Calculations on Cu5InSi (P4/mmm) with DFT-r2SCAN yield an EFG Vzz (In) of -5.64 ×10²¹ V/m², an EFG asymmetry (In) of 0.00, an In NQCC (absolute value) of 105 MHz, a highest-frequency In NQR line of 17.6 MHz, an EFG Vzz (Si) of 3.21 ×10²¹ V/m² and an EFG asymmetry (Si) of 0.00.
With DFT-r2SCAN, we obtain for HfLaO₆Sb (#149) a mh* (ab plane) of 11 m_0 and a hole effective mass along [001] of 5.2 m_0.
Calculations on C₁₈H₁₅NO₃ (#2) with r2SCAN+rVV10 shifted to the HSE06 gap yield a refractive index n at 27° from [100] (λ = 589 nm) of 1.56, a principal refractive index at 589 nm (20° from b) of 2.00 and a refractive index (589 nm, 43° from c) of 2.15.
With DFT-r2SCAN, we obtain for AsNi (#187) a Drude plasma frequency of 5.35 eV, an RMS Fermi velocity of 5.29 ×10⁵ m/s, a ρ·λ of 9.77 ×10⁻¹⁶ Ω m², a smallest intraband plasma frequency of 5.14 eV, a maximum Drude plasma frequency of 5.46 eV and a resistivity–mean free path product along the best axis of 9.62 ×10⁻¹⁶ Ω m².
With DFT-r2SCAN, we obtain for K2RhN2 (P-3m1) a CIELAB lightness of 74, an a* of -2, a b* coordinate in CIELAB colour space of -1 and a C* of 2.
With r2SCAN+rVV10, we obtain for N₂PtS₂ (#12) a mean Bader charge on platinum atoms of 0.54 e, a mean Bader charge on nitrogen atoms of -0.01 e and a mean Bader charge on sulfur atoms of -0.26 e.
Calculations on Nb6O13 (C2/m) with DFT-r2SCAN yield a bare Drude plasma energy of 0.99 eV, a smallest principal Drude plasma energy ħω_p of 0.54 eV, a lowest plasmon energy of 12.56 eV, a fraction of incident sunlight absorbed by an opaque specimen of 76 %, a daylight transmittance of a 10 nm film of 76 % and a width of the hyperbolic region of 0.00 eV.
Calculations on Cs₂GeP₄Zn₃ (#21) with r2SCAN+rVV10 yield a theoretical smallest direct band-gap energy Eg,dir of 0.22 eV.
With DFT-r2SCAN, we obtain for FeNbPtRu (#47) a heat of formation of -0.37 eV per atom.
With DFT-r2SCAN, we obtain for Ca2RhRuO6 (P21/c) a me* of 0.52 m_0.
With DFT-r2SCAN, we obtain for CaGeO₃ (#15) a splitting of the top two valence bands of 0.00 eV.
Calculations on GaHfRhRu (#216) with DFT-HSE06 yield a theoretical band gap Eg of 0.00 eV.
With DFT-r2SCAN, we obtain for CrIr₃Na₄S₈ (#166) a minimum Ir–S interatomic distance of 2.39 Å, a minimum Cr–S interatomic distance of 2.44 Å and a minimum Na–S interatomic distance of 2.82 Å.
With r2SCAN shifted to the HSE06 gap, we obtain for corundum-type Mg₄Nb₂O₉ a long-wavelength index of refraction of 1.96, an electronic dielectric constant of 3.85, a n(589 nm) of 2.00, an optical birefringence (λ → ∞) of 0.067, a Δn(589 nm) of 0.073 and an Abbe value of 36.
Calculations on PtBr2 (P21/c) with r2SCAN+rVV10 yield a platinum 5d occupation number per atom of 8.8, a mean energy of the filled platinum 5d states measured from the valence band edge of -1.98 eV, a bromine 4p occupation number per atom of 5.2 and a mean energy of the filled bromine 4p states measured from the valence band edge of -3.38 eV.
Calculations on Au₇Cu₅Sn (#44) with DFT-r2SCAN yield a closest Cu–Cu contact distance of 2.52 Å, a minimum Cu–Au interatomic distance of 2.60 Å and a minimum Au–Sn interatomic distance of 2.90 Å.